zinc monoxide (ZnO)
functional: PBE+D3
energy of the magnesium compound's zinc blende above its rock salt in PBE+D3: 327 meV per formula unit
energy of the host's rock salt above its zinc blende in PBE+D3: 199 meV per formula unit